Computed values

| Compound | Space group | Case | Functional | Result |
|---|---|---|---|---|
| MgTaCoAu | P4mm | - | r²SCAN | density of states within about 0.2 eV of the Fermi level 0.768 states/eV per atom; mean Fermi velocity 3.339 10⁵ m/s |
| HfTa2Ge2 | P4/mbm | +1% uniaxial strain along [110] | r²SCAN | density of states within about 0.2 eV of the Fermi level 0.237 states/eV per atom; energy relative to the unstrained cell 1.364 meV/atom; uniaxial stress, positive in tension 2.466 GPa |